Q: What does PBEsol give for Ag2PdSn(11-20) (space group P3m1) (4.6 Å thin film)?
A: The mean distance to the closest neighbouring atom is 2.688 Å, the film thickness (nucleus to nucleus) is 3.630 Å and the shortest interatomic contact is 2.630 Å.